HSE06-D3(BJ)//r2SCAN+rVV10 with a ωB97M-V cluster correction run on a-SiO2 (4.1 OH/nm²), reaction O-H* + O-Sn(iPr)(NMe2)2* → (O)2Sn(iPr)(NMe2)* + HNMe2 (later ligand exchange; following O-H* + Sn(iPr)(NMe2)3 → O-Sn(iPr)(NMe2)2* + HNMe2; the grafted Sn is bonded to one O of the surface), A_cell = 1.45 nm² (remark: not checked against measurements; may be largely strain; one patch of a glass that a learned potential made) finished: reaction energy to the separated products = 0.45 eV, reaction energy with the products still adsorbed = -0.27 eV, gaseous product desorption energy = 0.73 eV
rev-vdW-DF2 run on reaction Al(hfac)I* → AlI* + hfac* on Al/Cu-terminated η2-CuAl(001) (axes b < c < a), hfac: hexafluoroacetylacetonate (remark: this method puts whole depositions too far uphill) finished: reaction energy relative to isolated adsorbed species, without coadsorbate interactions = 0.86 eV
rev-vdW-DF2 on r2SCAN+rVV10 geometries run on amorphous ZnSnO3, reaction Zn-O + NH3 → Zn-NH2 + H-O of one molecule with one Zn-O bond, at one 2.01 Å bond picked for a low transition state, with the attacked Zn bonded to 4 O, and the leaving O to 2 Sn and 1 Zn at angles of 98° and 132° to the bond (remark: the same calculation in r2SCAN+rVV10 missed its lab check on reaction energies; a learned potential made the glass; other bonds change too; the search is unsure in glasses with a metal; the energy may include a settling of the glass) finished: ΔrE relative to the infinitely separated molecule and glass, negative if exoergic = 0.93 eV
optB88-vdW//rev-vdW-DF2 run on the reaction AlHF* → AlH* + F* on Al-terminated D023-ZrAl3(110) (remark: this method puts whole depositions too far uphill) finished: reaction energy relative to isolated adsorbed species, without coadsorbate interactions = 0.17 eV
optB88-vdW//rev-vdW-DF2 run on CH3CH2CH3(ads) → CH3CHCH3(ads) + H(ads) on Ti5Si3(0001) with mixed Si/Ti termination (remark: not checked against measurements; the program warned about an electronic state) finished: reaction energy relative to isolated adsorbed species, without coadsorbate interactions = -1.65 eV
rev-vdW-DF2 run on Zn(C2H5)2* + WOCl4* → Zn(C2H5)2Cl* + WOCl3* on W(110) (remark: this method puts whole depositions too far uphill; a bond is so stretched that an adsorbate may be little more than its pieces) finished: reaction energy relative to isolated adsorbed species, without coadsorbate interactions = 0.46 eV
rev-vdW-DF2 run on reaction HfCpCl3* → HfCpCl2* + Cl* on Si-terminated HfSi(210) (axes b < c < a) (remark: this method puts whole depositions too far uphill) finished: reaction energy relative to isolated adsorbed species, without coadsorbate interactions = -0.31 eV
r2SCAN+rVV10//rev-vdW-DF2 run on dissociation of adsorbed SiH3SiH2SiH2 into adsorbed SiH3SiH2 and SiH2 on the Si-terminated Mo5Si3(110) surface (remark: not checked against measurements; a bond is so stretched that an adsorbate may be little more than its pieces) finished: reaction energy relative to isolated adsorbed species, without coadsorbate interactions = -0.38 eV
r2SCAN+rVV10//rev-vdW-DF2 run on elementary step CH2CHCH* + * → CHCHCH* + H* on Ir(100) (remark: not checked against measurements) finished: reaction energy relative to isolated adsorbed species, without coadsorbate interactions = -0.63 eV
rev-vdW-DF2 run on the reaction Al(CH3)3* → Al(CH3)2* + CH3* on Al-terminated RuAl(100) precovered with 11.2 CO per nm², 1.07 nm² cell (remark: this method puts whole depositions too far uphill; it may split as it lands; the layer rearranges into a higher form than its reference, and a lower one may exist; an adsorbed state may be short-lived) finished: reaction energy relative to isolated adsorbed species, without coadsorbate interactions = 1.85 eV
optB88-vdW//rev-vdW-DF2 run on CF3C(O)CC(CF)O(ads) → CF3C(O)CCO(ads) + CF(ads) on Rh(100) (remark: not checked against measurements) finished: reaction energy relative to isolated adsorbed species, without coadsorbate interactions = -0.39 eV
PBE0-D3(BJ) on r2SCAN+rVV10 geometries run on amorphous Zr2Al2O7 network, reaction Al-O + H2 → Al-H + H-O of one molecule with one Al-O bond, scission of one typical 1.73 Å bond, first shell of attacked Al: 4 O, of departing O: 2 Al + 1 Zr, O-centered angles involving this bond 117° and 130° (remark: the same calculation in r2SCAN+rVV10 missed its lab check on reaction energies; a learned potential made the glass; the search is unsure in glasses with a metal; the attacked bond doesn't fully break) finished: ΔrE relative to the infinitely separated molecule and glass, negative if exoergic = 1.04 eV
rev-vdW-DF2 run on elementary step SiH2Cl2* → SiH2Cl* + Cl* on CoSi(100) (Co/Si termination) precovered with 1.9 cyclopentadienyl (Cp) per nm², slab cell with a surface area of 1.56 nm² (remark: not checked against measurements) finished: reaction energy relative to isolated adsorbed species, without coadsorbate interactions = -0.07 eV
r2SCAN+rVV10//rev-vdW-DF2 run on SiHI3* dissociation to SiHI2* + I* on the (100) face of Ni-terminated δ-Ni2Si, axes chosen so that b < a < c, carrying 15.3 Si per nm², slab cell with a surface area of 1.05 nm² (remark: not checked against measurements) finished: reaction energy relative to isolated adsorbed species, without coadsorbate interactions = -1.04 eV
optB88-vdW//rev-vdW-DF2 run on the reaction SiH2I2* → SiH2I* + I* on Si-terminated Mo3Si(110) precovered with 3.0 CO per nm², 1.35 nm² cell (remark: not checked against measurements; it may split as it lands; an adsorbed state may be short-lived) finished: reaction energy relative to isolated adsorbed species, without coadsorbate interactions = -0.49 eV
HSE06-D3(BJ)//r2SCAN+rVV10 run on otherwise clean GaAs(111)B-2×2, reaction C(CH3)3* → H* + CH2C(CH3)2(g) (β-hydride elimination; the group's β H atom goes to the As atom that bore the alkyl) at two atoms of one trimer (As-C(CH3)3 and bare As), in-plane supercell area 1.66 nm² (remark: not checked against measurements; other bonds change too; the initial surface has a lower form) finished: reaction energy to the separated products = 1.03 eV, ΔE_rxn (adsorbed products, before desorption) = 0.60 eV
r2SCAN+rVV10 run on bare zinc-blende ZnS(110), etch step *SH + *SH → *S + H2S(g) (H2S forming from SH and a neighbouring SH; once the site has reacted with 2 HBr), 1.22 nm² slab cell (remark: not checked against measurements; other bonds change too; the initial surface may have a lower form) finished: energy change of the step to separated products, at the best site found = 0.71 eV
RPBE//rev-vdW-DF2 run on AlH(CH3)2* → Al(CH3)2* + H* on a NiAl(110) slab (Al/Ni-terminated) with a preadsorbed EtCp coverage of 3.0 nm⁻², slab cell with a surface area of 1.64 nm² (remark: this method puts whole depositions too far uphill) finished: reaction energy relative to isolated adsorbed species, without coadsorbate interactions = -0.06 eV
PBE0-D3(BJ) on r2SCAN+rVV10 geometries run on amorphous GeSe network, reaction Ge-Ge + HCl → Ge-Cl + H-Ge of one molecule with one Ge-Ge bond, one bond, 2.6 Å, low-TS site, attacked Ge: 3 Se, 1 Ge, leaving Ge: 2 Se, 1 Ge, at 92° and 93° to the bond (remark: the same calculation in r2SCAN+rVV10 missed its lab check on reaction energies; a learned potential made the glass; the attacked bond doesn't fully break) finished: ΔrE relative to the infinitely separated molecule and glass, negative if exoergic = 0.33 eV
optB88-vdW//rev-vdW-DF2 run on HI* → H* + I* bond scission on Si-terminated NbSi2 (10-12) pre-covered with 5.2 I nm⁻², slab cell with a surface area of 1.53 nm² (remark: not checked against measurements) finished: reaction energy relative to isolated adsorbed species, without coadsorbate interactions = -1.18 eV
RPBE//rev-vdW-DF2 run on reaction Co(acac)2* → Co(acac)* + acac* on Co/Si-terminated CoSi2(110), acac: acetylacetonate (remark: this method puts whole depositions too far uphill) finished: reaction energy relative to isolated adsorbed species, without coadsorbate interactions = -1.59 eV
optB88-vdW//rev-vdW-DF2 run on splitting of adsorbed SiH2I2 into adsorbed SiH2I and one iodine adatom on Si-terminated TaSi2(10-12) with silicon predeposited at an areal density of 11.8 atoms/nm², slab cell with a surface area of 1.53 nm² (remark: not checked against measurements) finished: reaction energy relative to isolated adsorbed species, without coadsorbate interactions = -1.16 eV
HSE06-D3(BJ)//r2SCAN+rVV10 run on (0001) surface of β-Si3N4 covered by 6.0 NH2 and 6.0 NH per nm², reaction N-H* + FeCp2 → N-Fe(C5H5)* + CpH (first ligand exchange), in-plane supercell area 1.50 nm² (remark: not checked against measurements; its electronic state is in doubt) finished: energy of reaction from isolated reactants to adsorbed products, before any product desorbs = 1.08 eV, product desorption energy = -0.12 eV
rev-vdW-DF2 run on the reaction CHNH* → HCN* + H* on Al-terminated Ni2Al3(10-11) (remark: not checked against measurements) finished: reaction energy relative to isolated adsorbed species, without coadsorbate interactions = 0.19 eV
r2SCAN+rVV10//rev-vdW-DF2 run on fragmentation Ta(CH3)(NH)Cl2(a) → Ta(NH)Cl2(a) + CH3(a) on (10-11)-oriented ε-TaN with nitrogen termination (remark: this method puts whole depositions too far uphill) finished: reaction energy relative to isolated adsorbed species, without coadsorbate interactions = -0.57 eV
RPBE//rev-vdW-DF2 run on the reaction BH3* → BH2* + H* on Mo(110) precovered with 4.5 N(CH3)2 per nm², 1.12 nm² cell (remark: not checked against measurements; the layer rearranges into a higher form than its reference, and a lower one may exist) finished: reaction energy relative to isolated adsorbed species, without coadsorbate interactions = -0.26 eV
rev-vdW-DF2//r2SCAN+rVV10 run on otherwise clean Ge(111)2×2 with adatoms, reaction I* + H* → HI(g) (recombinative desorption) at an adatom and the nearest rest atom (Ge-I and Sn-H), in-plane supercell area 1.66 nm² (remark: not checked against measurements) finished: reaction energy to the separated products = 1.01 eV, ΔE_rxn (adsorbed products, before desorption) = 0.70 eV, product desorption energy = 0.31 eV
r2SCAN+rVV10//rev-vdW-DF2 run on Al(CH3)3* → Al(CH3)2* + CH3* on Al3Ti(110) with Al termination and a CH3CH(CH3)O precoverage of 3.6 per nm², slab cell with a surface area of 1.4 nm² (remark: this method puts whole depositions too far uphill; an adsorbed state may be short-lived; the layer rearranges into a higher form than its reference, and a lower one may exist) finished: reaction energy relative to isolated adsorbed species, without coadsorbate interactions = -0.58 eV
rev-vdW-DF2 run on elementary step CH2CCH2O* + * → CHCCH2O* + H* on Co(0001) (remark: not checked against measurements) finished: reaction energy relative to isolated adsorbed species, without coadsorbate interactions = -0.65 eV
r2SCAN on r2SCAN+rVV10 geometries run on amorphous La2Hf2O7 network, reaction Hf-O + H2 → Hf-H + H-O of one molecule with one Hf-O bond, minimum over the sampled bonds of this type (remark: the same calculation in r2SCAN+rVV10 missed its lab check on reaction energies; a learned potential made the glass; the search is unsure in glasses with a metal; the energy may include a settling of the glass) finished: ΔrE relative to the infinitely separated molecule and glass, negative if exoergic = 0.12 eV
rev-vdW-DF2 on r2SCAN+rVV10 geometries run on hydrogenated amorphous Si network (H12Si108) in which 10% of the atoms are H, reaction Si-H + CH3OH → Si-OCH3 + H2 of one molecule with one Si-H bond, single Si–H bond (1.5 Å) chosen for a low TS energy, attacked Si with neighbours H at 1.50, Si at 2.35, Si at 2.45, Si at 2.49 Å, leaving H with 1 Si neighbours (remark: the same calculation in r2SCAN+rVV10 missed its lab check on reaction energies; a learned potential made the glass; some cells of the glass have a lower form; counted from a lower form of the glass) finished: ΔE_rxn (vs. free molecule + empty glass, by-product removed to the gas phase, negative = favourable) = -0.80 eV
RPBE//rev-vdW-DF2 run on surface step CH3OH* + O* → CH3O* + OH* on an Ru(10-15) slab carrying 8.9 preadsorbed O atoms per nm², slab cell with a surface area of 1.35 nm² (remark: not checked against measurements; the layer rearranges into a higher form than its reference, and a lower one may exist; the search may have missed a lower arrangement of the layer) finished: reaction energy relative to isolated adsorbed species, without coadsorbate interactions = -0.36 eV